DFT results

Task: estimate the GGA-PBEsol result for a single Au adatom on Al(100) (remark: the same calculation in r2SCAN+rVV10 missed its lab check on barriers).
Answer: hopping diffusion barrier in the easiest direction 1.056 eV and barrier for exchange with a surface atom 0.376 eV

Q: What does r²SCAN+rVV10 give for an isolated nickel adatom on a two-layer pseudomorphic nickel film on the (0001) surface of ruthenium (remark: not checked against measurements; a lower route may have been missed; it's partly embedded in the top layer; the added element's arrangement is assumed)?
A: The hopping diffusion barrier in the easiest direction is 0.214 eV and the barrier for exchange with a surface atom is 0.127 eV.